First-principles data

Hf on La's site next to a vacancy of O in hexagonal La2O3 (P-3m1) (charge -3, spin 1, on the O site with 4 La at a mean 2.39 Å, about Cs symmetry, nucleus: La with 6 O at 2.38 to 3.01 Å, with the most spin) was studied in HSE06 (remark: the ground state is unsure), where its net spin within the atom's Voronoi cell equals 0.387 electrons, its s-orbital spin population in the atom's PAW sphere equals 0.004 electrons, its local p-channel spin population (PAW-sphere projection) equals 0.016 electrons, its d-orbital spin population in the atom's PAW sphere equals 0.140 electrons and its f component of the site's PAW-sphere spin magnetisation equals 0.021 electrons.
NH$_2$NH adsorbed on Ru(10$\bar{1}$5) with a precoverage of 5.9 C$_2$H$_5$ nm⁻² (A = 1.35 nm²) was studied in rev-vdW-DF2 (remark: the layer rearranges into a higher form than its reference, and a lower one may exist; the layer has a lower arrangement that the search missed; the search may have missed a lower arrangement of the layer), where its adsorbate net charge from Bader charge analysis equals -0.32 e, its ΔΦ (after minus before adsorption) equals -0.46 eV and its highest harmonic wavenumber of the adsorbate equals 3318 cm⁻¹.